Simulation summary

r2SCAN run on In4SeS3 (No. 6), Br substituting for Se (BrSe), substituted fraction x = 1/4 finished: lattice constant a = 4.610 Å, lattice constant b = 4.009 Å, lattice constant c = 10.95 Å, mean distance from the doped site to its 3 nearest neighbours = 2.911 Å, change in volume per atom = -1.330 %